Simulation summary

compound; case; functional; remark; (+2/0) charge transition level above the VBM of GaN [eV]; EC − Et (+2/0, GaN) [eV]; (+2/0) charge transition level above the VBM of amorphous SiO2 [eV]; CTL (+2/0) depth below the a-SiO2 CBM [eV]
an O vacancy near the interface of SiO2 on the polar faces of GaN; 5.9 Å into the amorphous SiO2 from interface 2, the N face, (000-1), of GaN against SiO2, at a site bonded to 2 Si; HSE06; "one site in one model; includes a wider rearrangement of the stack; not converged with the cell's size; this method missed its lab check"; 2.23; 0.98; 3.26; 4.22